First-principles data

## CuSn4 intermetallic in P4/nbm
hybrid DFT (HSE06) results
density of states within about 0.2 eV of the Fermi energy: 0.376 states/eV per atom